DFT results

When clean GaN(10$\bar{1}$0) with adsorbed Si$_{2}$H$_{6}$ (coverage 1.01 per nm², reacted: split into Si2H4 (on N) and 2 × H (on Ga), 2 Si-H bonds opened) is calculated with rev-vdW-DF2//r2SCAN+rVV10 (remark: not checked against measurements; other products may be lower), the reactive chemisorption energy, gas-phase reference (negative = exothermic) is -4.08 eV.